First-principles data

adsorbate-free Ru(0001), surface Ru atom (bonded to 9 Ru, and to S of the adsorbate; level with the adsorbate-free surface's top heavy atom; one of 2 alike) beside reacted SOCl2 (split into OS (on Ru) and 2 × Cl (on Ru)), areal coverage of 0.99 per square nanometer | PBEsol ΔSCF on r²SCAN+rVV10 geometries (remark: other products may be lower) | Ru 3d5/2 core-level binding energy relative to E_F (calibrated against one experimental peak): 279.66 eV | Ru 3d5/2 binding energy shift relative to the substrate peak: -0.33 eV